Calculated properties

## EuPt (space group Cmcm)
r2SCAN results
remark: doubtful: the average over energy may be far from the value at the Fermi level itself, and can even change the other way
density of states within about 0.2 eV of the Fermi level: 2.147 states/eV per atom

## Mo4Cu3 (space group Fmmm), +3.6% uniaxial strain along [001], other dimensions held
HSE06 results
density of states within about 0.2 eV of the Fermi level: 0.581 states/eV per atom

## Zr2W2N3 (space group #12)
HISS results
density of states within about 0.2 eV of the Fermi level: 0.170 states/eV per atom

## Sc3As2Se (space group #164)
HSE12s results
density of states within about 0.2 eV of the Fermi level: 0.237 states/eV per atom

## Eu2Zn7Al (space group #115), +2% [110] uniaxial strain, lateral dimensions fixed
HSE06 results
remark: doubtful
density of states within about 0.2 eV of the Fermi level: 0.468 states/eV per atom

## Sr2Mn2OSe2F2 (space group #139), FM
PBEsol results
density of states within about 0.2 eV of the Fermi level: 0.411 states/eV per atom
spin polarisation near the Fermi level: -23.71 %
largest spin moment on one atom: 3.662 μB

## Ag2Zn5Al (space group #139), initially I4/mmm
r²SCAN-L results
density of states within about 0.2 eV of the Fermi level: 0.312 states/eV per atom

## Fe7Ni (space group #47)
OFR2 results
density of states within about 0.2 eV of the Fermi level: 0.738 states/eV per atom
spin polarisation near the Fermi level: -37.13 %
largest spin moment on one atom: 2.786 μB

## CaAu2Al (space group #194)
HLE17 results
density of states within about 0.2 eV of the Fermi level: 0.416 states/eV per atom

## Ta2CrFeRu2 (space group #12)
r²SCAN+rVV10 results
remark: doubtful
density of states within about 0.2 eV of the Fermi level: 0.978 states/eV per atom
spin polarisation near the Fermi level: -21.26 %
largest spin moment on one atom: 2.486 μB

## IrB2 (space group #59), under 20 GPa pressure
r2SCAN results
density of states within about 0.2 eV of the Fermi level: 0.247 states/eV per atom

## epsilon-TaN (space group #189), +2% [1-100] uniaxial strain
r2SCAN results
remark: doubtful: the average over energy may be far from the value at the Fermi level itself, and can even change the other way
density of states within about 0.2 eV of the Fermi level: 0.089 states/eV per atom

## TiAl4 (space group #87)
WC results
density of states within about 0.2 eV of the Fermi level: 0.652 states/eV per atom

## Zr3B4 (space group Immm)
LAK results
density of states within about 0.2 eV of the Fermi level: 0.420 states/eV per atom

## Tl2Te5 (space group #12)
mTASK results
density of states within about 0.2 eV of the Fermi level: 0.259 states/eV per atom

## B2 IrAl (space group Pm-3m), at 8 GPa
vdW-DF-cx results
density of states within about 0.2 eV of the Fermi level: 0.290 states/eV per atom
mean Fermi velocity: 4.331 10⁵ m/s